Computed values

## a-SiO₂ slab with 4.1 surface OH per nm², HfCl4 adsorbed on a full inhibitor layer of pivalic acid (bound by tBuCOOH + OH* → C5H9O2* + H2O; 2.8 per nm²), 1.45 nm² cell
transition-state theory on HSE06-D3(BJ)//r2SCAN+rVV10 results
remark: not checked against measurements; one patch of a glass that a learned potential made; the slab has a lower form; with estimated vibrations
Arrhenius activation energy of molecular desorption (250 °C): 1.16 eV
log10 of the rate constant of molecular desorption in s⁻¹ (150 °C): 4.0
log10 of the rate constant of molecular desorption in s⁻¹ (250 °C): 6.7
log10 of the rate constant of molecular desorption in s⁻¹ (350 °C): 8.5

## bare Si₀.₅Ge₀.₅(100) in the p(2×2) buckled-dimer reconstruction, (tert-butyl)phosphine adsorbed, 1.22 nm² cell
transition-state theory on rev-vdW-DF2//r2SCAN+rVV10 results
remark: not checked against measurements; one random arrangement of the alloy
Arrhenius activation energy of molecular desorption (250 °C): 1.40 eV
log10 of the rate constant of molecular desorption in s⁻¹ (150 °C): 0.6
log10 of the rate constant of molecular desorption in s⁻¹ (250 °C): 3.9
log10 of the rate constant of molecular desorption in s⁻¹ (350 °C): 6.0
log10 of the rate constant of molecular desorption in s⁻¹ (450 °C): 7.5

## TiN(111) surface with a full O monolayer at bulk-continuation N sites, one in three O present as O-H, MoOF4 adsorbed, 0.93 nm² cell
transition-state theory on r2SCAN+rVV10 results
remark: not checked against measurements; crowded by its periodic images; the adsorbed molecule is an ion
Arrhenius activation energy of molecular desorption (250 °C): 1.72 eV
log10 of the prefactor of molecular desorption in s⁻¹ (250 °C): 17.1
log10 of the rate constant of molecular desorption in s⁻¹ (150 °C): -3.4
log10 of the rate constant of molecular desorption in s⁻¹ (250 °C): 0.5
log10 of the rate constant of molecular desorption in s⁻¹ (350 °C): 3.2
log10 of the rate constant of molecular desorption in s⁻¹ (450 °C): 5.1

## clean molybdenum (110) surface, H2O adsorbed on a full inhibitor layer of aniline (bound by aniline → C6H6N* + ½ H2; 2.6 per nm²), 1.54 nm² cell
transition-state theory on rev-vdW-DF2//r2SCAN+rVV10 results
remark: r2SCAN+rVV10 missed its lab check on layers' densities and losses
Arrhenius activation energy of molecular desorption (250 °C): 0.13 eV
log10 of the rate constant of molecular desorption in s⁻¹ (150 °C): 12.2
log10 of the rate constant of molecular desorption in s⁻¹ (250 °C): 12.6
log10 of the rate constant of molecular desorption in s⁻¹ (350 °C): 12.8
log10 of the rate constant of molecular desorption in s⁻¹ (450 °C): 12.9

## clean ruthenium (0001) surface, RuO4 adsorbed on a full inhibitor layer of trichloro(propyl)silane (bound by Si(nPr)Cl3 → SiC3H7Cl* + 2 Cl*; 1.3 per nm²), 1.57 nm² cell
transition-state theory on rev-vdW-DF2//r2SCAN+rVV10 results
remark: not checked against measurements; with estimated vibrations
Arrhenius activation energy of molecular desorption (250 °C): 4.08 eV
log10 of the rate constant of molecular desorption in s⁻¹ (150 °C): -30.9
log10 of the rate constant of molecular desorption in s⁻¹ (250 °C): -21.5
log10 of the rate constant of molecular desorption in s⁻¹ (350 °C): -15.3

## amorphous Al2O3 with 7.2 OH per nm², acetylacetone (enol) adsorbed, 1.11 nm² cell
transition-state theory on rev-vdW-DF2//r2SCAN+rVV10 results
remark: not checked against measurements; one patch of a glass that a learned potential made; the slab has a lower form
Arrhenius activation energy of molecular desorption (250 °C): 1.16 eV
log10 of the rate constant of molecular desorption in s⁻¹ (150 °C): 5.0
log10 of the rate constant of molecular desorption in s⁻¹ (250 °C): 7.7
log10 of the rate constant of molecular desorption in s⁻¹ (350 °C): 9.5
log10 of the rate constant of molecular desorption in s⁻¹ (450 °C): 10.7

## a-HfO₂ slab with 6.7 surface OH per nm², p-toluidine adsorbed, 1.19 nm² cell
transition-state theory on r2SCAN+rVV10 results
remark: not checked against measurements; one patch of a glass that a learned potential made
Arrhenius activation energy of molecular desorption (250 °C): 1.42 eV
log10 of the prefactor of molecular desorption in s⁻¹ (250 °C): 18.8
log10 of the rate constant of molecular desorption in s⁻¹ (150 °C): 1.9
log10 of the rate constant of molecular desorption in s⁻¹ (250 °C): 5.1
log10 of the rate constant of molecular desorption in s⁻¹ (350 °C): 7.3
log10 of the rate constant of molecular desorption in s⁻¹ (450 °C): 8.9

## clean copper (111) surface, RuO4 adsorbed on a full inhibitor layer of 2,2,6,6-tetramethyl-3,5-heptanedione (enol) (bound by Hthd → C11H19O2* + ½ H2; 1.3 per nm²), less one molecule per cell,, 1.48 nm² cell
transition-state theory on r2SCAN+rVV10 results
remark: not checked against measurements; a better pose may have been missed; the inhibitors move aside, over an unknown barrier; with estimated vibrations
Arrhenius activation energy of molecular desorption (250 °C): 3.92 eV
log10 of the prefactor of molecular desorption in s⁻¹ (250 °C): 17.0
log10 of the rate constant of molecular desorption in s⁻¹ (150 °C): -29.7
log10 of the rate constant of molecular desorption in s⁻¹ (250 °C): -20.7
log10 of the rate constant of molecular desorption in s⁻¹ (350 °C): -14.7

## bare C54-phase TiSi₂(001), tetrakis(dimethylamido)hafnium adsorbed on a full inhibitor layer of butanal (bound by butanal → C4H7O* + H*; 3.8 per nm²), 1.57 nm² cell
transition-state theory on optB88-vdW//r2SCAN+rVV10 results
remark: not checked against measurements; the inhibitors move aside, over an unknown barrier; the slab has a lower form; with estimated vibrations
Arrhenius activation energy of molecular desorption (250 °C): 1.18 eV
log10 of the rate constant of molecular desorption in s⁻¹ (150 °C): 5.0
log10 of the rate constant of molecular desorption in s⁻¹ (250 °C): 7.7
log10 of the rate constant of molecular desorption in s⁻¹ (350 °C): 9.5

## a-Si₃N₄ with 4.3 NH₂/nm² and 4.3 NH/nm², tricarbonyl(2,3-dimethylbutadiene)ruthenium adsorbed, 1.16 nm² cell
transition-state theory on HSE06-D3(BJ)//r2SCAN+rVV10 results
remark: not checked against measurements; one patch of a glass that a learned potential made; the slab has a lower form
Arrhenius activation energy of molecular desorption (250 °C): 0.78 eV
log10 of the rate constant of molecular desorption in s⁻¹ (150 °C): 8.6
log10 of the rate constant of molecular desorption in s⁻¹ (250 °C): 10.4
log10 of the rate constant of molecular desorption in s⁻¹ (350 °C): 11.6
log10 of the rate constant of molecular desorption in s⁻¹ (450 °C): 12.5

## a-Ta₂O₅ slab with 4.7 surface OH per nm², tetrakis(dimethylamido)hafnium adsorbed on a full inhibitor layer of ethanol (bound by EtOH + OH* → C2H5O* + H2O; 4.7 per nm²), less one molecule per cell,, 1.27 nm² cell
transition-state theory on HSE06-D3(BJ)//r2SCAN+rVV10 results
remark: not checked against measurements; one patch of a glass that a learned potential made; the slab has a lower form; with estimated vibrations
Arrhenius activation energy of molecular desorption (250 °C): 1.63 eV
log10 of the rate constant of molecular desorption in s⁻¹ (150 °C): 4.3
log10 of the rate constant of molecular desorption in s⁻¹ (250 °C): 8.1
log10 of the rate constant of molecular desorption in s⁻¹ (350 °C): 10.6

## clean tungsten (110) surface, bis(ethylcyclopentadienyl)ruthenium adsorbed on a full inhibitor layer of butanethiol (bound by BuSH → C4H9* + S* + ½ H2; 2.7 per nm²), less one molecule per cell,, 1.48 nm² cell
transition-state theory on rev-vdW-DF2//r2SCAN+rVV10 results
remark: not checked against measurements; with estimated vibrations
Arrhenius activation energy of molecular desorption (250 °C): 1.66 eV
log10 of the rate constant of molecular desorption in s⁻¹ (150 °C): -1.2
log10 of the rate constant of molecular desorption in s⁻¹ (250 °C): 2.7
log10 of the rate constant of molecular desorption in s⁻¹ (350 °C): 5.2